## Si on N's site in free-standing monolayer h-BN
r2SCAN+rVV10 + SOC results
remark: the conduction band edge is a weakly bound state; such values missed their lab check
(0/+1) charge transition level below the CBM: 5.44 eV
(-1/0) charge transition level below the CBM: 2.51 eV

## nitrogen substituting for oxygen in amorphous InGaZnO$_4$, at an O site originally bonded to Ga at 1.91 Å, In at 2.14 Å, In at 2.26 Å, In at 2.33 Å
DD-PBE0 results
remark: a learned potential made the glass; not checked against measurements, and a related check on crystals missed; one site in one model
(-1/+1) charge transition level below the CBM: 1.57 eV
(-1/+1) charge transition level above the VBM: 1.86 eV

## interstitial H in amorphous Ga2O3, 180-atom sample no. 4
HSE results
remark: a learned potential made the glass; not checked against measurements; the RPA puts such levels lower in energy
thermodynamic transition level (+1/-1) below E$_C$ (most favorable site per charge state, only hydride configurations at q = -1): 0.07 eV
E$_C$ − ε(+1/-1) with each charge state at its lowest-energy site: 0.08 eV

## oxygen interstitial defect in amorphous In-Ga-Zn oxide of metal composition In:Ga:Zn = 5:1:3, at a site where it rests at charge 0 as a peroxide ion, with O bonded to In at 2.17 Å, In at 2.21 Å, and O bonded to Zn at 2.00 Å, Zn at 2.07 Å, Zn at 2.19 Å
HISS results
remark: a learned potential made the glass; not checked against measurements, and a related check on crystals missed; one site in one model
(-2/0) charge transition level below the CBM: 1.35 eV
(-2/0) charge transition level above the VBM: 1.70 eV

## substitutional nitrogen impurity (N_O) in an amorphous oxide of In and Ga in the atomic ratio 1:5, at an O site originally bonded to Ga at 1.89 Å, Ga at 1.93 Å, Ga at 2.06 Å, Ga at 2.28 Å
r²SCAN results
remark: a learned potential made the glass; not checked against measurements, and a related check on crystals missed; the RPA puts such levels lower in energy; one site in one model; includes a lasting rearrangement of the glass
(-1/+1) charge transition level below the CBM: 1.23 eV